Calculations on K interstitial at the 30° Shockley partial dislocation in Si [Fd-3m] (Burgers vector 1/6⟨112⟩, line along ⟨110⟩, glide plane (111), core structure: glide set, with its core atoms paired along the line, one defect per 15.4 Å of line) with HSE06 on r2SCAN geometries (remark: the same calculation in r2SCAN missed its lab check) yield a defect–dislocation interaction energy, attraction counted as positive, Fermi energy 0.16 eV above the valence band edge of 3.73 eV and a defect–dislocation interaction energy, attraction counted as positive, Fermi energy 1.11 eV above the valence band edge of 3.25 eV.